Computed values

With PET-OMat-S (machine-learned potential), we obtain for RuCoVSi6 in P3m1 a ΔH_f of -0.27 eV per atom.
With r²SCAN, we obtain for TiTaSi4 in Amm2, #38 (remark: doubtful: it includes the strain energy of another functional's geometry) a ΔH_f of -0.39 eV per atom.
With PBE+D3, we obtain for SnPbCu2Te4 in I-4, #82 a ΔH_f of -0.14 eV per atom.
With PBE+D4, we obtain for Ga3InSe2S2 in P3m1, #156 a ΔH_f of -0.58 eV per atom.